Simulation summary

According to DFT (r2SCAN), CoNi2Pd (P4/mmm) has a volume of 12 Å³/atom.
According to r2SCAN+rVV10, K₂Ca₂AsP (P4mm, #99) has a volume of 32 Å³/atom.
At the DFT (r2SCAN) level, DyCu3S3 (R-3) shows a volume of 17 Å³/atom.
At the DFT (r2SCAN) level, Eu(OH)At (Pnma, #62) shows a volume of 23 Å³/atom.
According to DFT (r2SCAN), BaAgAl (C2/m, #12) has a volume of 29 Å³/atom.
According to DFT (r2SCAN), TiPd5P (P4/mmm) has a volume of 15 Å³/atom.
According to DFT (r2SCAN), LiAm₅Se₈ (I4̄, #82) has a volume of 24 Å³/atom.
At the r2SCAN+rVV10 level, Rb₂PtI₄Br₂ (I4/mmm, #139) shows a volume of 36 Å³/atom.